## alpha-quartz SiO2, P-on-O substitution, spin state with total moment 0 μB for defect charge +3 and 1 μB for defect charge +2
DD-r2SCAN results
remark: it has rearranged away from the named sites; one charge is never the lowest (negative U); a lower electronic state was found; an unsure charge correction; one vibration describes it poorly; such values missed their lab check
Huang–Rhys factor in charge state +3, starting from the geometry of charge state +2: 44
effective phonon energy at charge +3, +3/+2 configuration coordinate: 45 meV
Huang–Rhys factor in charge state +2, starting from the geometry of charge state +3: 120
effective phonon energy at charge +2, +3/+2 configuration coordinate: 21 meV
PL band width W(0 K) for electron capture by the +3 state: 0.61 eV

## wurtzite GaN (P63mc), Sb-on-N substitution, charge +1, spin 1/2, about C1 symmetry, nucleus: Sb with 4 Ga at 2.40 to 2.48 Å, part of the defect and with the most spin
HSE results
remark: the isotropic part lacks core polarization
principal component of the ¹²¹Sb hyperfine A tensor with the lowest absolute value: -561 MHz
¹²¹Sb principal hyperfine coupling constant of intermediate magnitude: -565 MHz
largest-magnitude principal component of A(¹²¹Sb): 649 MHz

## amorphous In-Zn mixed oxide with a molar In-to-Zn ratio of 1:3, In atom (neighbours O at 2.12, 2.12, 2.16, 2.25, 2.36 and 2.41 Å; nearest metal In at 3.33 Å; 2.87 Å from the defect) at interstitial H (charge 0; as H on metal; nearest metals Zn at 1.7 Å, Zn at 1.8 Å, Zn at 2.8 Å, Zn at 2.9 Å and In at 2.9 Å)
r²SCAN results
remark: a learned potential made the glass; the structure isn't a minimum in HSE06; this method's Ga and In couplings were 30 to 70% too small in two measured radicals; the isotropic part lacks core polarization; this form is never the stable one in HSE06
A_iso(¹¹⁵In): -31.4 MHz
¹¹⁵In HFCC (smallest-magnitude principal component): -30.4 MHz
principal ¹¹⁵In hyperfine coupling constant of intermediate magnitude: -31.3 MHz
¹¹⁵In hyperfine coupling tensor principal component (largest in magnitude): -32.3 MHz

## decomposition CHNH2* → CHNH* + H* over Si-terminated IrSi(011), indexed with b < a < c
harmonic transition-state theory on rev-vdW-DF2 results
remark: this method missed its lab check on barriers
log10(kf/s⁻¹) at 200 °C: 6.1
log10(kf/s⁻¹) at 300 °C: 7.3
log10(kf/s⁻¹) at 400 °C: 8.2
common logarithm of the rate constant of the back reaction in s⁻¹ per site, at 300 °C and unit coverages: 2.6